DFT results

## Sr2Cu3O5 (space group Immm), -3% biaxial strain in the (100) plane
PBEsol results
maximum first-shell bond length around strontium: 2.713 Å
out-of-plane strain ε⊥ for the (100) orientation: 3.086 %

## Sr2CuO3 (space group Immm)
PBEsol results
maximum first-shell bond length around strontium: 2.626 Å

## SrBi (space group Cmcm), at 3 GPa
PBEsol results
maximum first-shell bond length around strontium: 3.903 Å
relative volume change: -7.690 %

## BaSrZrHfO6 (space group Pmmm), at 5 GPa
PBEsol results
maximum first-shell bond length around strontium: 2.905 Å
relative volume change: -2.740 %